Calculated properties

When In4AsP3 [Pm-3m] (+2% uniaxial strain along [110]) is calculated with DFT (PBEsol), the volume is 21.0 Å³ per atom.
We ran DFT (PBEsol) on PtBaSb [#187] and found that its volume is 28.8 Å³ per atom.
We ran optB88-vdW on Ge3C5 [#1] and found that its volume is 12.1 Å³ per atom.
When Ga2AlZn9 [#2] is calculated with DFT (PBEsol), the volume is 14.9 Å³ per atom.
We ran DFT (r2SCAN) on Li4SSe [#123] and found that its volume is 16.5 Å³ per atom.
When CdTa3B8 [P6/mmm] is calculated with r²SCAN-L (remark: doubtful: it relaxed to a cell whose proportions differ from the given one's by over 8%), the volume is 10.6 Å³ per atom.
We ran BEEF-vdW on Ga2AuCu3Ca4 [#8] (ε_biax = +1% in the (001) plane) and found that its volume is 22.7 Å³ per atom.
We ran DFT (PBEsol) on Pb2CdS3 [#71] (ε_biax = +1.6% in the (001) plane) and found that its volume is 24.2 Å³ per atom.
When HfSn2GeO8 [Cmmm] is calculated with r²SCAN+rVV10, the volume is 11.4 Å³ per atom.
When FeCo2 [#15] (uniaxial [010] strain of +1.2%) is calculated with SevenNet-0 (machine-learned potential), the volume is 11.1 Å³ per atom.
We ran DFT (r2SCAN) on Ca2RuN2 [I4/mmm] and found that its volume is 16.0 Å³ per atom.
When inverse perovskite InTi3N (uniaxial [001] strain of +3%) is calculated with SCAN, the volume is 14.6 Å³ per atom.
We ran MACE-MPA-0 (machine-learned potential) on Sr3CaO4 [Pm-3m] and found that its volume is 16.8 Å³ per atom.
When SnCu5 [#216] is calculated with WC, the volume is 13.4 Å³ per atom.
When Rh2SrSb2 [#154] is calculated with DFT (PBEsol), the volume is 23.9 Å³ per atom.
When Cd4SnS5 [Imm2] is calculated with BEEF-vdW, the volume is 28.2 Å³ per atom.
We ran r²SCAN+D3(BJ) on AsSCl [#156] and found that its volume is 22.3 Å³ per atom.
We ran MACE-MPA-0 (machine-learned potential) on In3GaP2Sb2 [Cm] (at 2 GPa) and found that its volume is 28.4 Å³ per atom.
When Al3MgBa [#119] (uniaxial [100] strain of -1%) is calculated with SevenNet-l3i5 (machine-learned potential), the volume is 25.0 Å³ per atom.
We ran HSE06+D3(BJ) on HfZrSe2Te2 [#10] and found that its volume is 26.1 Å³ per atom.
We ran optB88-vdW on MgPtPd2 [P4/mmm] and found that its volume is 15.7 Å³ per atom.
We ran DFT (PBEsol) on V2Hf2C3N [#47] and found that its volume is 10.6 Å³ per atom.
We ran DFT (PBEsol) on Al2BP3 [P3m1] (+1% uniaxial strain along [0001]) and found that its volume is 17.6 Å³ per atom.
We ran vdW-DF3-opt1 on KVBr5Cl [Imm2] and found that its volume is 29.5 Å³ per atom.